{"compound": "amorphous phase of InGaZnO4 (3 K/ps quench)", "system": "O atom (bonded to 2 In and 1 Ga; 2.86 Å from the defect) at interstitial H (charge -1; as H on metal; nearest metals In at 1.8 Å, Ga at 2.7 Å, Zn at 2.9 Å, Ga at 2.9 Å and In at 2.9 Å)", "method": "r²SCAN", "remark": "not checked against measurements; a learned potential made the glass; usually not the lowest form at this charge; includes a lasting rearrangement of the glass; without the cell's charged background, about 0.2 eV higher per unit of positive charge; with the core hole its sign may differ", "O 1s binding energy shift without final-state effects, relative to the O average in the defect-free film [eV]": -0.27, "initial-state chemical shift of the O 1s XPS binding energy from the same atom's defect-free value [eV]": -0.13}